DFT (r2SCAN) gives orthorhombic HfTi<sub>3</sub>Ga<sub>2</sub> (Pmc2<sub>1</sub>, orthorhombic) a density of states within about 0.4 eV of the Fermi energy of 1.010 states/eV per atom. DFT (r2SCAN) predicts that the point defect Na<sub>Cr</sub> in C11b Cr<sub>2</sub>Al (site fraction 1/18) has a density of states within about 0.4 eV of the Fermi energy of 0.714 states/eV per atom. hybrid DFT (HSE06) gives the neutral point defect La<sub>i</sub> in trigonal La<sub>9</sub>In<sub>3</sub>N<sub>2</sub> (P-3m1, trigonal) (28-atom simulation cell) a density of states within about 0.4 eV of the Fermi energy of 0.637 states/eV per atom. DFT-LDA gives the point defect Mo<sub>W</sub> in tetragonal WPd<sub>2</sub> (I4/mmm, tetragonal) (with 20% molybdenum) a density of states within about 0.4 eV of the Fermi energy of 0.729 states/eV per atom. DFT (r2SCAN) gives the point defect Si<sub>Ge</sub> in alpha-ThSi2-type LaGe<sub>2</sub> (site fraction 1/20) a density of states within about 0.4 eV of the Fermi energy of 0.435 states/eV per atom. DFT (PBEsol) predicts that rhombohedral Fe<sub>3</sub>IrSi<sub>4</sub> (R3, rhombohedral) has a density of states within about 0.4 eV of the Fermi energy of 0.727 states/eV per atom, a spin polarisation near the Fermi level of 5.35 % and a largest atomic spin magnetic moment of 0.408 μ_B. hybrid DFT (HSE06) gives Y substituting for Ba in BaPtGa2 (R-3m) (1 in 8) a density of states within about 0.4 eV of the Fermi energy of 0.544 states/eV per atom. DFT (PBEsol) gives C substituting for B (3-fold site) in TaMn2B4 (Immm) (1 in 20) a density of states within about 0.4 eV of the Fermi energy of 0.381 states/eV per atom, a net spin magnetization integrated over the cell of 18.23 μ_B and a largest atomic spin magnetic moment of 1.808 μ_B. DFT (PBEsol) gives the point defect Ga<sub>Ge</sub> in hexagonal Mn<sub>6</sub>Ge<sub>2</sub>P (P-62m, hexagonal) (site fraction 1/6) a density of states within about 0.4 eV of the Fermi energy of 0.848 states/eV per atom, a spin polarisation near the Fermi level of 47.47 %, a net spin magnetization integrated over the cell of 26.58 μ_B and a largest atomic spin magnetic moment of 2.722 μ_B. DFT-LDA predicts that monoclinic TaZn<sub>2</sub>Al<sub>5</sub> (C2/m, monoclinic) has a density of states within about 0.4 eV of the Fermi energy of 0.369 states/eV per atom. DFT (r2SCAN) predicts that monoclinic Ta<sub>2</sub>NbMo<sub>2</sub>S<sub>10</sub> (Cm, monoclinic) has a density of states within about 0.4 eV of the Fermi energy of 0.380 states/eV per atom. r²SCAN+SOC predicts that a neutral C vacancy in Hf4ZrCN4 (I4mm) (50-atom cell) has a density of states within about 0.4 eV of the Fermi energy of 0.275 states/eV per atom. DFT (r2SCAN) predicts that the point defect Mg<sub>Zn</sub> in monoclinic Cu<sub>2</sub>ZnAl<sub>2</sub> (P2/c, monoclinic) (site fraction 1/6) has a density of states within about 0.4 eV of the Fermi energy of 0.228 states/eV per atom. hybrid DFT (HSE06) predicts that 2H-Ag has a density of states within about 0.4 eV of the Fermi energy of 0.252 states/eV per atom. MS0 predicts that the point defect Al<sub>Ge</sub> in hexagonal Cr<sub>4</sub>InGeC<sub>2</sub> (P-6m2, hexagonal) (site fraction 1/4) has a density of states within about 0.4 eV of the Fermi energy of 0.530 states/eV per atom, a spin polarisation near the Fermi level of 25.14 % and a largest atomic spin magnetic moment of 2.328 μ_B. hybrid DFT (HSE06) predicts that the neutral point defect Ge<sub>Si</sub> (site 3 of 7) in monoclinic Sn<sub>4</sub>Ge<sub>5</sub>Si<sub>7</sub> (Cm, monoclinic) (32-atom simulation cell) has a density of states within about 0.4 eV of the Fermi energy of 0.026 states/eV per atom. DFT-LDA predicts that the point defect Bi<sub>Ge</sub> in rhombohedral IrNiGe<sub>2</sub>Si<sub>2</sub> (R-3m, rhombohedral) (site fraction 1/8) has a density of states within about 0.4 eV of the Fermi energy of 0.327 states/eV per atom. DFT (r2SCAN) gives the point defect In<sub>Si</sub> (site 3 of 4) in monoclinic Ir<sub>3</sub>RhSi<sub>4</sub> (Pm, monoclinic) (site fraction 1/16) a density of states within about 0.4 eV of the Fermi energy of 0.355 states/eV per atom. HSE06+D3(BJ) predicts that the point defect Br<sub>Se</sub> (site 5 of 5) in trigonal Ta<sub>2</sub>Pt<sub>2</sub>Se<sub>5</sub>Te<sub>3</sub> (P3m1, trigonal) (site fraction 1/20) has a density of states within about 0.4 eV of the Fermi energy of 0.348 states/eV per atom. r²SCAN+SOC gives a neutral Al vacancy in Ru2PtCuAl2 (Cmmm) (24-atom cell) a density of states within about 0.4 eV of the Fermi energy of 0.885 states/eV per atom. BEEF-vdW gives the point defect Mg<sub>Zn</sub> (site 2 of 3) in orthorhombic Y<sub>2</sub>AgZn<sub>4</sub>Al<sub>3</sub> (C222, orthorhombic) (site fraction 1/12) (remark: doubtful) a density of states within about 0.4 eV of the Fermi energy of 0.403 states/eV per atom. BEEF-vdW gives the neutral point defect V<sub>Cu</sub> in orthorhombic Cu<sub>2</sub>HgSnSe<sub>2</sub>Te<sub>2</sub> (Fmm2, orthorhombic) (32-atom simulation cell) a density of states within about 0.4 eV of the Fermi energy of 0.345 states/eV per atom. DFT (r2SCAN) predicts that tetragonal CrRh (P4/mmm, tetragonal) has a density of states within about 0.4 eV of the Fermi energy of 0.971 states/eV per atom. DFT (r2SCAN) predicts that the point defect P<sub>C</sub> in hexagonal Sc<sub>4</sub>GeC<sub>2</sub>Bi (P-6m2, hexagonal) (site fraction 1/8) (remark: doubtful: the cells may differ in a second way, such as a distortion that only some of them made, so their differences needn't come from the stated change) has a density of states within about 0.4 eV of the Fermi energy of 0.297 states/eV per atom.